First-principles data

1. Be2CdZnO4 in P3m1, trigonal: GAM cell volume per atom 11.0 A^3/atom
2. Ba4As2BrI in R-3m, rhombohedral: mBEEF enthalpy of formation -1.84 eV per atom
3. Li2ScBS4 in I-4, tetragonal: MACE-MPA-0+D3(BJ) (machine-learned potential) enthalpy of formation -1.24 eV per atom
4. Hg2Zn2Se3Te in R3m, rhombohedral: M06-SX computed band-gap energy 0.71 eV
5. HfNb3Ti2N6 in P3m1, trigonal, with the lattice vectors of HfNb3V2N6: r2SCAN density of electronic states g(E) within roughly 0.4 eV on either side of the Fermi level 0.326 states/eV per atom
6. ZrSc2Pt3Pd3In3 in Imm2, orthorhombic: r2SCAN+D3(BJ) cell volume per atom 17.3 A^3/atom
7. MgCdZn2S4 in P-42m: PET-OMAD-S (machine-learned potential) (remark: without LO-TO splitting) top zone-centre optical mode 356 cm-1
8. TiAuAg2 in I4/mmm, tetragonal: LDA density of electronic states g(E) within roughly 0.2 eV on either side of the Fermi level 0.906 states/eV per atom, average Fermi velocity 2.570 10⁵ m/s, maximum site-projected spin moment 0.066 Bohr magnetons
9. RbLiO in P4/nmm, tetragonal, with the lattice vectors of KLiO: B3PW91 computed band-gap energy 5.05 eV
10. Mg2PtPd in P4/mmm, tetragonal: HSE12s incompressibility 115 GPa
11. HfNiC in P-62m, hexagonal: r2SCAN+rVV10 enthalpy of formation -0.42 eV per atom
12. ScPt2Pb in Fm-3m, cubic: r2SCAN density of electronic states g(E) within roughly 0.2 eV on either side of the Fermi level 0.472 states/eV per atom, average Fermi velocity 7.270 10⁵ m/s
13. Sc2HfVO in P4/mmm, tetragonal: LAK (remark: not the ground state; doubtful: it includes the strain energy of another functional's geometry) enthalpy of formation -1.15 eV per atom
14. AlCdPt2In2 in P-4m2, tetragonal: r2SCAN density of electronic states g(E) within roughly 0.2 eV on either side of the Fermi level 0.352 states/eV per atom
15. Cs2NaIrCl6 in Fm-3m, +0.8% uniaxial strain along [110]: r2SCAN E_strain 0.189 meV/atom, applied uniaxial stress (σ > 0 for tension) 0.273 GPa
16. ordered Hf0.2Zr0.8 in Immm, orthorhombic: r2SCAN (remark: without LO-TO splitting) top zone-centre optical mode 167 cm-1
17. TaNb2Bi3 in I41md, tetragonal: MACE-MPA-0 (machine-learned potential) (remark: without LO-TO splitting) top zone-centre optical mode 182 cm-1
18. tungsten triselenide in Pm-3m, cubic, +2.4% (001) biaxial strain: GFN1-xTB (tight binding) cell volume per atom 30.6 A^3/atom
19. RbLi2CuSe2 in I4mm: PBEsol cell volume per atom 24.2 A^3/atom
20. AgInCl4 in I-4, tetragonal: HSE06 (remark: doubtful: it relaxed to a cell whose proportions differ from the given one's by over 8%) incompressibility 2 GPa
21. TaCo3S4 in P-43m, cubic: MACE-MPA-0 (machine-learned potential) (remark: not the ground state) enthalpy of formation -0.49 eV per atom
22. YPdZnGe2 in I-4m2, tetragonal: r2SCAN cell volume per atom 18.0 A^3/atom
23. ordered PbGe0.5Sn0.5 in R-3m, rhombohedral: optB86b-vdW density of electronic states g(E) within roughly 0.2 eV on either side of the Fermi level 0.220 states/eV per atom
24. In2Ga2S3Se in Cm, monoclinic, +1% (100) biaxial strain: HSE06+D3(BJ) (remark: without LO-TO splitting) top zone-centre optical mode 345 cm-1